Calculated properties

When MoO$_{3}$ (space group P6$_{3}$, no. 173) is calculated with r2SCAN meta-GGA, the powder SHG coefficient is 33.6 pm/V, the largest second-harmonic generation d coefficient for all-parallel polarisations is 41.8 pm/V and the Miller's ratio is 0.337 pm/V. We ran r2SCAN meta-GGA on Ca5(BO3)3F (space group Cm) and found that its powder SHG coefficient is 0.82 pm/V, its largest second-harmonic generation d coefficient for all-parallel polarisations is 1.20 pm/V and its Miller's ratio is 0.143 pm/V.